Simulation summary

At the GGA-PBEsol level, BiCaSrI in R3m shows a harmonic mean of the directional hole effective masses of 0.339 m₀, a Voigt–Reuss–Hill shear modulus of 13.43 GPa, a Hill-averaged Young's modulus of 34.00 GPa, an elastic modulus C11 of 46.26 GPa and an elastic modulus C12 of 16.91 GPa.

At the PET-MAD-S 1.6 (machine-learned potential) level, SnLaSbO6 in P312 shows a bulk modulus K of 133 GPa.

At the r²SCAN level, Cs2NaInBr4 in P2/m shows a ΔHf of -1.7 eV atom⁻¹.

At the DFT-LDA level, PtPb in P63/mmc shows a D(E) averaged from about 0.4 eV below to about 0.4 eV above EF of 0.451 states/eV per atom.

According to HSE, Al5Ga2As5P2 in R3m (remark: doubtful) has a CBM effective mass of 0.32 m₀.

At the r2SCAN+D3(BJ)-ATM level, In5P2As2Sb in Cm shows a ΔHf of -0.3 eV atom⁻¹.

At the PBEsol+DMFT level, NiO in R-3m (-3% uniaxial strain along [1-100]) shows a largest local d moment surviving at long times in the paramagnet of 1.876 Bohr magnetons and a largest instantaneous d-shell magnetic moment of 1.907 Bohr magnetons.

According to GGA-PBEsol, PbSrF6 in Fm-3m (remark: doubtful) has a harmonic mean of the directional hole effective masses of 5.613 m₀.